DFT results

Formula, System, Theory, Remark, Result
amorphous SiO2 surface with 4.1 OH nm⁻², "etch step (*O)2SiF(OH) + HCl(g) → (*O)2SiClF + H2O(g) (HCl replacing OH), one Si at the site coordinated before the step to F at 1.59 Å and O at 1.59, 1.61 and 1.63 Å, 1.45 nm² simulation cell", RPBE//r2SCAN+rVV10, "not checked against measurements; one patch of a glass that a learned potential made; one site of one small amorphous model; the reference surface relaxed to a lower form; the surface is metastable, as it has a lower form", "pre-reaction adsorption energy, negative for a bound state 0.04 eV; reaction energy from the separated reactants to the separated products 0.35 eV; energy change from the separated reactants to the products as adsorbed, desorption not included 0.13 eV; E_des of the gaseous product 0.21 eV"
dimer-reconstructed Si(100)-(2×1) surface with each dimer atom capped by one F, "etch step (*Ge)SiF3 + HF(g) → *GeH + SiF4(g) (HF breaking the last Si-Ge back bond; once the site has reacted with 2 F2; Ge in place of three of the site's Si neighbours), lateral cell area of 1.18 nm²", ωB97M-V//r2SCAN+rVV10, not checked against measurements, "pre-reaction adsorption energy, negative for a bound state -0.45 eV; reaction energy from the separated reactants to the separated products -1.12 eV"
fluorinated β-Ga2O3 (010) surface with an F coverage of 11.6 nm⁻², "ligand transfer F* + HBr → Br* + HF, which hands Br to a top Ga atom (originally bonded to 3 F and 2 O), lateral cell area of 1.37 nm²", r2SCAN+rVV10, "not checked against measurements; the surface is metastable, as it has a lower form", "pre-reaction adsorption energy, negative for a bound state -0.74 eV; reaction energy from the separated reactants to the separated products -0.59 eV; energy change from the separated reactants to the products as adsorbed, desorption not included -1.66 eV; E_des of the gaseous product 1.07 eV"
"ZrO2(-111) (monoclinic, clean surface)", "etch step COF2(g) → COF (on 1 O and 1 Zr) + F (on 1 Zr) (COF2 breaking its C-F bond), periodic slab with a lateral area of 1.33 nm²", rev-vdW-DF2//r2SCAN+rVV10, not checked against measurements, pre-reaction adsorption energy (negative = favorable) -0.58 eV; E(product) − E(separated reactants) -2.74 eV
"hydroxylated monoclinic HfO2(-111), with 2.3 terminal OH and 2.3 bridging OH per nm²", "reaction Mo(CO)6 → Mo(CO)5* + CO (neutral ligand's displacement), 1.31 nm² cell", RPBE//r2SCAN+rVV10, not checked against measurements; a more strongly bound state lies off this path, "adsorption energy prior to reaction, negative for binding 0.49 eV"
amorphous Si3N4 surface with 4.3 F/nm² and 4.3 NH/nm², "etch step (*N)2SiF2 + CH3F(g) → (*N)SiF3 + *N(CH3) (CH3F breaking the Si-N back bond; once the site has reacted with 1 HF), Si site, starting coordination 2 F (1.58, 1.58 Å) + 2 N (1.72, 1.74 Å), rupture of the 1.72 Å bond, lateral cell area 1.16 nm²", r2SCAN+rVV10, "not checked against measurements; one patch of a glass that a learned potential made; one site of one small amorphous model; the surface is metastable, as it has a lower form", pre-reaction adsorption energy (negative = favorable) -0.39 eV; net energy change from non-interacting reactants to product at the preferred site among those tested -1.33 eV
otherwise H-covered diamond(001)-2×1, "reaction H(g) + CH3* → CH2* + H2(g) (abstraction by a radical) at a surface C atom, adjacent C-H group, surface supercell of 1.01 nm²", ωB97M-V//r2SCAN+rVV10, not checked against measurements, "adsorption energy prior to reaction, negative for binding 0.07 eV; reaction energy from separated reactants to separated products -0.15 eV; E_rxn with the gaseous product still adsorbed, relative to the separated reactants -0.20 eV; product desorption energy 0.06 eV"
hydroxylated α-Al2O3(0001) with 15.3 bridging OH/nm², "reaction O-H* + B2H6 → O-B2H5* + H2 (first ligand exchange), 1.37 nm² slab cell", r2SCAN+rVV10, not checked against measurements, "adsorption energy prior to reaction, negative for binding -0.41 eV; reaction energy ΔE, separated reactants → separated products, at the most favorable site found -0.95 eV"
hydrogen-passivated silicon (110) surface outside the reaction site, "reaction AsH3(g) → AsH2* + H* (dissociative adsorption; AsH2 goes to the Si atom and H to the Ge atom) at two bonded surface atoms (bare Si and bare Ge), 1.25 nm² slab cell", HSE06-D3(BJ)//r2SCAN+rVV10 with a ωB97M-V cluster correction, not checked against measurements, "adsorption energy prior to reaction, negative for binding -0.87 eV; energy of the product relative to the separated reactants -2.22 eV"
hydrogen-passivated germanium (110) surface outside the reaction site, "reaction Al(CH3)3(g) → Al(CH3)2* + CH3* (dissociative adsorption) at two bonded surface atoms (bare Ge and bare Ge), 1.36 nm² slab cell", rev-vdW-DF2//r2SCAN+rVV10, not checked against measurements, "adsorption energy prior to reaction, negative for binding -0.58 eV; energy of the product relative to the separated reactants -1.52 eV"
otherwise H-covered 4H-SiC(000-1) with bilayer steps, "reaction SiCl2(g) → SiCl2* (addition to dangling bonds; the Si atom bridges the two sites) at an atom of a step's edge and a top atom bonded to it (bare Si and bare C), 2.62 nm² cell", r2SCAN+rVV10, not checked against measurements; one of the step's bonds has already formed, "adsorption energy prior to reaction, negative for binding -1.82 eV"
"hydroxylated bixbyite In2O3(111), with 3.4 bridging OH per nm²", "reaction O-H* + ZnCl2 → O-ZnCl* + HCl (first ligand exchange), 1.78 nm² cell", r2SCAN+rVV10, not checked against measurements, "adsorption energy prior to reaction, negative for binding -2.48 eV; reaction energy from separated reactants to separated products -0.07 eV; E_rxn with the gaseous product still adsorbed, relative to the separated reactants -0.44 eV; product desorption energy 0.36 eV"
clean (2×2)-reconstructed AlN(000-1) with aluminum adatoms, "reaction H2O(g) → OH* + H* (dissociative adsorption; OH goes to the Al adatom and H to the N rest atom) at an adatom and the nearest rest atom (bare Al and bare N), 1.00 nm² slab cell", rev-vdW-DF2//r2SCAN+rVV10, not checked against measurements, "adsorption energy prior to reaction, negative for binding -1.31 eV; energy of the product relative to the separated reactants -3.54 eV"
"InN (0001) growth surface, 2×2, with N adatoms and H surface coverage", "reaction H(g) + H* → H2(g) (abstraction by a radical) at a surface N adatom, 1.30 nm² slab cell", r2SCAN+rVV10, not checked against measurements, "adsorption energy prior to reaction, negative for binding -0.06 eV; reaction energy from separated reactants to separated products 0.09 eV; E_rxn with the gaseous product still adsorbed, relative to the separated reactants 0.04 eV; product desorption energy 0.05 eV"
β-ZrF4(100) + 1 ZrF4 unit, "ligand transfer F* + Hacac → acac* + HF, which hands acac to the added Zr atom (originally bonded to 6 F), lateral cell area of 1.54 nm²", ωB97M-V//r2SCAN+rVV10, not checked against measurements, "pre-reaction adsorption energy, negative for a bound state -1.69 eV; ΔE (separated reactants → separated products, most stable surface structure found) -0.94 eV"